DFT results

When the Mg-Zr-In compound MgZr<sub>2</sub>In (P4/mmm) is calculated with GAM, the density of states within about 0.4 eV of the Fermi energy is 0.896 states/eV per atom. When Cu12Al3Ag (C2/m) is calculated with r²SCAN, the ρ is 8.006 g/cc, the mean NN distance is 2.544 Å, the a-axis lattice constant is 11.52 Å, the unit-cell edge length b is 7.279 Å, the lattice parameter c is 5.209 Å and the ∠(a, c) of the conventional cell is 115.3 degrees. When VHf<sub>2</sub>Nb<sub>3</sub>GeSi<sub>2</sub> (Amm2) is calculated with SevenNet-l3i5 (machine-learned potential), the bulk elastic modulus is 152 GPa. When H6Cu3ZnO6Cl2 (P-3m1) is calculated with BEEF-vdW (remark: doubtful: the result may have an error that comes from the set-up or the analysis), the theoretical width of the largest electronic gap close to E<sub>F</sub> is 1.517 eV. When nitrogen incorporated on the oxygen sublattice (next to 2 La and 3 Y) in LaY<sub>4</sub>LuO<sub>9</sub> (lanthanum yttrium lutetium oxide) (Cm) (1 in 27) is calculated with r²SCAN, the total spin moment m<sub>s</sub> of the cell is 1 Bohr magnetons and the highest spin moment of any atom is 0.778 Bohr magnetons. We ran optB88-vdW on the Bi-Pd compound Bi<sub>2</sub>Pd (Fm-3m) and found that its density of states within about 0.4 eV of the Fermi energy is 0.431 states/eV per atom. When Sn<sub>2</sub>Ge<sub>2</sub>SSe<sub>3</sub> (Cm) is calculated with WC, the theoretical electronic band gap is 0.24 eV. When the body-centered cubic Ta(311) surface (4.5 Å film) is calculated with HSE06, the vacuum work function is 3.84 eV. In the lab, Ta (Im-3m) shows a work function of 4.25 eV (thermionic). When a neutral vacancy on the osmium sublattice in Ba<sub>2</sub>OsH<sub>6</sub> (barium osmium hydride) (Fm-3m) (36-atom cell) is calculated with r²SCAN, the average outward movement of the atoms coordinating the defect site is 0.438 Å and the largest host-atom relaxation distance is 0.438 Å. When cadmium incorporated on the manganese sublattice (next to 6 Co and 2 Mn) in Mn-Co compound Mn<sub>4</sub>Co<sub>3</sub> (R-3) (1 in 16) is calculated with r²SCAN, the density of states within about 0.4 eV of the Fermi energy is 0.885 states/eV per atom, the spin polarization near the Fermi level is 25.49 %, the total spin moment m<sub>s</sub> of the cell is 63.89 Bohr magnetons and the highest spin moment of any atom is 3.679 Bohr magnetons. When a 2D slab of MgAu<sub>2</sub>F<sub>8</sub> (magnesium gold fluoride) (C2/m) (1 layer) is calculated with HSE06+D3, the electron affinity is 5.46 eV. We ran GGA-PBEsol on As substituting for Sn in Nb4SnSe8 (F-43m) (1 in 4) (remark: doubtful: the moment doesn't fit the electron count, so bands are partly filled on this k-mesh) and found that its total spin moment m<sub>s</sub> of the cell is 0.699 Bohr magnetons and its highest spin moment of any atom is 0.165 Bohr magnetons.